First-principles data

[DFT-LDA] Sr2PbO4-type Cd2SnO4, point defect Al_i (q = 0), 28-atom supercell, referenced to the pure elements (remark: doubtful: it includes the strain energy of another functional's geometry): ΔEf = 0.13 eV
[r2SCAN+SOC] LaCuCdAs2 in P3m1, neutral La vacancy, 45-atom cell, from the pure elements (remark: doubtful: it includes the strain energy of another functional's geometry): ΔEf = 5.47 eV